short-circuited Ir(111)/Hf$_{0.5}$Zr$_{0.5}$O$_{2}$(111)/Ir(111) capacitor with the film in the ferroelectric Pca2_1 phase, 10 cation layers thick, ordered alloy, fcc Ir strained to match the film, abrupt interfaces, single domain, polarization relative to cubic fluorite
functional: r2SCAN+rVV10
remark: not checked against measurements
out-of-plane polarization in the film's middle as a share of the bulk's: 103 %

(0001)-oriented wurtzite Al$_{0.67}$Sc$_{0.33}$N between shorted (110)-oriented tungsten electrodes, 8 cation planes thick, ordered alloy with zigzag chains of the rarer cation, bcc W strained to fit the film, abrupt single-domain model, with 2/3 N added for each outermost cation at its top interface, polarized away from the top interface
functional: r2SCAN+rVV10
remark: not checked against measurements; an electrode reconstructed
out-of-plane polarization in the film's middle as a share of the bulk's: 98 %